r²SCAN+rVV10 run on ordered CuI0.25Br0.5Cl0.25 (Pm) finished: magnetization M = 0.00 μB/atom
r²SCAN run on Rb2MoRu3As4 (C222) finished: magnetization M = 0.17 μB/atom
PBE run on HO2Sc (R-3m) finished: magnetization M = 0.00 μB/atom
r²SCAN+D4 run on CCl2N2S2 (P2/c) finished: magnetization M = 0.00 μB/atom